{"compound": "orthorhombic Zn2GaO2N", "space_group": "No. 36", "system": "absolute temperature 600 K", "method": "DFT-r2SCAN", "upper cut-off frequency enclosing 50% of the integrated spectral thermal conductivity κ(ω) for 100 nm grains [1/cm]": 91, "upper cut-off frequency enclosing 90% of the integrated spectral thermal conductivity κ(ω) for 100 nm grains [1/cm]": 189}
{"compound": "orthorhombic Ba3MgSi2", "space_group": "No. 72", "system": "absolute temperature 600 K", "method": "DFT-r2SCAN", "upper cut-off frequency enclosing 50% of the integrated spectral thermal conductivity κ(ω) for 100 nm grains [1/cm]": 37, "upper cut-off frequency enclosing 90% of the integrated spectral thermal conductivity κ(ω) for 100 nm grains [1/cm]": 84}
{"compound": "Ba2RuH6", "space_group": "Fm-3m", "system": "at 300 K", "method": "DFT-r2SCAN", "upper cut-off frequency enclosing 50% of the integrated spectral thermal conductivity κ(ω) for 100 nm grains [1/cm]": 68, "upper cut-off frequency enclosing 90% of the integrated spectral thermal conductivity κ(ω) for 100 nm grains [1/cm]": 112}
{"compound": "trigonal PdTiTeO6", "space_group": "No. 163", "system": "absolute temperature 600 K", "method": "DFT-r2SCAN", "upper cut-off frequency enclosing 50% of the integrated spectral thermal conductivity κ(ω) for 100 nm grains [1/cm]": 75, "upper cut-off frequency enclosing 90% of the integrated spectral thermal conductivity κ(ω) for 100 nm grains [1/cm]": 225}
{"compound": "hexagonal WMo3Te2Se6", "space_group": "No. 187", "system": "absolute temperature 300 K", "method": "r2SCAN+rVV10", "upper cut-off frequency enclosing 50% of the integrated spectral thermal conductivity κ(ω) for 100 nm grains [1/cm]": 81, "upper cut-off frequency enclosing 90% of the integrated spectral thermal conductivity κ(ω) for 100 nm grains [1/cm]": 129}
{"compound": "LuY3O6", "space_group": "C2", "system": "at 300 K", "method": "DFT-r2SCAN", "upper cut-off frequency enclosing 50% of the integrated spectral thermal conductivity κ(ω) for 100 nm grains [1/cm]": 67, "upper cut-off frequency enclosing 90% of the integrated spectral thermal conductivity κ(ω) for 100 nm grains [1/cm]": 150}
{"compound": "orthorhombic BaLu2O4", "space_group": "No. 63", "system": "absolute temperature 300 K", "method": "DFT-r2SCAN", "upper cut-off frequency enclosing 50% of the integrated spectral thermal conductivity κ(ω) for 100 nm grains [1/cm]": 90, "upper cut-off frequency enclosing 90% of the integrated spectral thermal conductivity κ(ω) for 100 nm grains [1/cm]": 172}
{"compound": "Ba3P4", "space_group": "Fdd2", "system": "at 300 K", "method": "r2SCAN+rVV10", "upper cut-off frequency enclosing 50% of the integrated spectral thermal conductivity κ(ω) for 100 nm grains [1/cm]": 38, "upper cut-off frequency enclosing 90% of the integrated spectral thermal conductivity κ(ω) for 100 nm grains [1/cm]": 91}